DD-PBE0 gives O at an interstitial site in amorphous In-Zn oxide (In:Zn = 2:1 at. ratio) (at a site where it rests at charge 0 as a peroxide ion, with O bonded to In at 2.16 Å, In at 2.36 Å, In at 2.43 Å, In at 2.57 Å, and O bonded to In at 2.20 Å, In at 2.31 Å) (remark: a learned potential made the glass; not checked against measurements, and a related check on crystals missed; a single hole may be bound too weakly; one site in one model; includes a lasting rearrangement of the glass; a lower form of another sort isn't counted) an effective two-electron correlation energy (U_eff) of -0.92 eV.

r2SCAN predicts that self-trapped holes (a peroxide at charge +2) in amorphous Ga-Zn oxide (Ga:Zn = 1:2) (localized within a few Å of a VBM O site, initial d(O–Zn) = 1.94, 1.95, 1.99, 2.04 Å) (remark: a learned potential made the glass; not checked against measurements, and a related check on crystals missed; a single hole may be bound too weakly; one site in one model; the holes would rather be in the valence band) has an effective two-electron correlation energy (U_eff) of 0.60 eV.

r2SCAN gives interstitial O near the Al2O3/As-terminated In0.5Ga0.5As(001) interface (0.2 Å into the In0.5Ga0.5As from interface 1, the upper As-terminated (001) face of In0.5Ga0.5As against Al2O3, bonded to 1 Al + 1 As at charge +2, bonded to 1 Al + 1 As at charge 0) (remark: one site in one model; includes a wider rearrangement of the stack; the same calculation in HSE06 missed its lab check) an effective electron correlation energy, U_eff, of the defect in charge state +1 of -0.08 eV.

TASK gives an O vacancy near the interface of amorphous Al2O3 on one-layer MoS2 (d = 4.8 Å from interface 2 into a-Al2O3, local coordination 3 × Al) (remark: one site in one model; a lower structure may be missing; the same calculation in HSE06 missed its lab check) an effective electron correlation energy, U_eff, of the defect in charge state +1 of -0.26 eV.

TASK gives interstitial C near the interface of Al2O3 on 4H-SiC(0001) (1.0 Å into the amorphous Al2O3 from interface 1, the Si face, (0001), of 4H-SiC against Al2O3, bonded to 1 O + 1 Si at charge +2, bonded to 1 Al + 1 H + 1 O + 1 Si at charge -2) (remark: one site in one model; includes a wider rearrangement of the stack; the same calculation in HSE06 missed its lab check) an effective electron correlation energy, U_eff, of the defect in charge state +1 of 1.01 eV.

HISS predicts that an N vacancy near the interface of SiO2 on polar GaN surfaces (in GaN, 5.9 Å from interface 2 (GaN (000-1), N face, against SiO2), 4 Ga neighbours) (remark: one site in one model; not converged with the cell's size; the same calculation in HSE06 missed its lab check) has an effective electron correlation energy, U_eff, of the defect in charge state +2 of -0.09 eV.

HISS gives nitrogen vacancy near the Al2SiO5/GaN(0001) interface (depth 4.1 Å in GaN, interface 1 = Ga-polar (0001) GaN meeting Al2SiO5, 4 Ga nearest neighbours) (remark: one site in one model; the same calculation in HSE06 missed its lab check) an effective electron correlation energy, U_eff, of the defect in charge state +2 of -0.04 eV, an effective electron correlation energy, U_eff, of the defect in charge state +1 of 2.69 eV and an effective electron correlation energy, U_eff, of the defect in charge state 0 of 0.08 eV.

HISS gives interstitial carbon near the interface between nitrided SiO2 and 4H-SiC(11-20) (interface 2, site 0.9 Å inside 4H-SiC, bonding (1C, 2Si) at +2 and 4Si at -2) (remark: one site in one model; the defect moves or rebonds away from this site; its depth differs with its charge; the same calculation in HSE06 missed its lab check) an effective electron correlation energy, U_eff, of the defect in charge state +1 of 1.51 eV.